DFT results

crystal, space group, system, functional, remark, result
HfTiZnCu, P4mm, -, HSE06, -, density of states within about 0.2 eV of the Fermi level 0.261 states/eV per atom; mean Fermi velocity 6.073 10⁵ m/s
HfZr3C4, Cm, on the lattice of HfZr3B4, PBEsol, -, density of states within about 0.2 eV of the Fermi level 0.193 states/eV per atom
SrCaAu2Ga2, P-3m1, -, PBEsol, -, "density of states within about 0.2 eV of the Fermi level 0.571 states/eV per atom; Drude plasma energy (mean over directions) 4.814 eV; Drude plasma energy (in the basal plane) 5.223 eV; Drude plasma energy (along c) 3.868 eV; resistivity times mean free path, ρλ (mean over directions) 13.75 10⁻¹⁶ Ω m²; resistivity times mean free path, ρλ (in the basal plane) 12.26 10⁻¹⁶ Ω m²"
HfPbSe3Te, P3m1, "+2.4% biaxial strain in the (0001) plane, other dimensions held", LDA, -, density of states within about 0.2 eV of the Fermi level 0.239 states/eV per atom
TiIrCoAl, F-43m, -, TPSS, -, density of states within about 0.2 eV of the Fermi level 0.316 states/eV per atom; mean Fermi velocity 3.867 10⁵ m/s; spin polarisation near the Fermi level 99.72 %; largest spin moment on one atom 1.021 μB
MgHf2Ir3, P4/mmm, -, HSE06, -, density of states within about 0.2 eV of the Fermi level 0.303 states/eV per atom
TaOs2In, Fm-3m, -, r2SCAN, -, density of states within about 0.2 eV of the Fermi level 0.030 states/eV per atom
In4N2PAs, Pm, -, r2SCAN, -, density of states within about 0.2 eV of the Fermi level 0.132 states/eV per atom
Zn2Ge, Fm-3m, on the lattice of Zn2Si, LDA, -, density of states within about 0.2 eV of the Fermi level 0.191 states/eV per atom; mean Fermi velocity 10.48 10⁵ m/s
Ti2NiSi, P4/mmm, on the lattice of V2NiSi, HSE06, -, density of states within about 0.2 eV of the Fermi level 0.314 states/eV per atom; spin polarisation near the Fermi level 27.73 %; largest spin moment on one atom 0.828 μB
PtNi2Si4, R-3m, at 9 GPa, r2SCAN, -, density of states within about 0.2 eV of the Fermi level 0.244 states/eV per atom
ScTiN, P-6m2, -, PBEsol, "doubtful: the average over energy may be far from the value at the Fermi level itself, and can even change the other way", density of states within about 0.2 eV of the Fermi level 0.488 states/eV per atom
TiCr5, C2/m, on the lattice of TiV5, PBEsol, -, density of states within about 0.2 eV of the Fermi level 0.798 states/eV per atom
AgCd2BO4, I-42m, -, rVV10, -, density of states within about 0.2 eV of the Fermi level 0.113 states/eV per atom
LaTi2InC, P4/mmm, on the lattice of LaTi2AlC, r2SCAN, "doubtful: the cells may be in different spin or electronic states, so their differences needn't come from the stated change", density of states within about 0.2 eV of the Fermi level 0.663 states/eV per atom
Sc2O, P-3m1, -, r2SCAN, -, "density of states within about 0.2 eV of the Fermi level 0.874 states/eV per atom; mean Fermi velocity 2.744 10⁵ m/s; Drude plasma energy (mean over directions) 3.464 eV; Drude plasma energy (in the basal plane) 3.502 eV; Drude plasma energy (along c) 3.386 eV; resistivity times mean free path, ρλ (mean over directions) 11.85 10⁻¹⁶ Ω m²"
NiCu, Pm-3m, -, LDA, -, density of states within about 0.2 eV of the Fermi level 1.614 states/eV per atom; mean Fermi velocity 1.896 10⁵ m/s; spin polarisation near the Fermi level -35.82 %; largest spin moment on one atom 0.164 μB
NiGaP, F-43m, on the lattice of NiAlP, r2SCAN, -, density of states within about 0.2 eV of the Fermi level 0.260 states/eV per atom; mean Fermi velocity 6.240 10⁵ m/s; largest spin moment on one atom 0.000 μB
Au2CrO2, P-3m1, -, HISS, doubtful, density of states within about 0.2 eV of the Fermi level 0.154 states/eV per atom
BaMnP, P4/nmm, -, optB88-vdW, -, density of states within about 0.2 eV of the Fermi level 0.696 states/eV per atom; spin polarisation near the Fermi level -34.03 %; largest spin moment on one atom 1.679 μB
MAX-phase Zr2InN, -, +2% biaxial strain in the (11-20) plane, WC, -, density of states within about 0.2 eV of the Fermi level 0.426 states/eV per atom
InGeSb, Cm, on the lattice of InGeBi, PBEsol, -, density of states within about 0.2 eV of the Fermi level 0.572 states/eV per atom; mean Fermi velocity 8.850 10⁵ m/s
Ru3Pt2Ni, P4/mmm, +0.75% biaxial strain in the (100) plane, SCAN, -, density of states within about 0.2 eV of the Fermi level 1.156 states/eV per atom
NiAu3, P4/mmm, -3% biaxial strain in the (001) plane, PBEsol, -, "density of states within about 0.2 eV of the Fermi level 0.609 states/eV per atom; mean Fermi velocity 5.177 10⁵ m/s; energy relative to the unstrained cell 5.581 meV/atom; mean in-plane stress, positive in tension -2.002 GPa"